1. a-Nb0.6Zr0.4O2.3 in contact with 4H-SiC: r²SCAN with hybrid band edges (remark: a learned potential made the glass) hole barrier 2.148 eV